Simulation summary

| Formula | Symmetry | Theory | Formation energy [eV per atom] |
|---|---|---|---|
| tetragonal Hg2MgSnTe4 | I-4, tetragonal | HSE06 | -0.36 |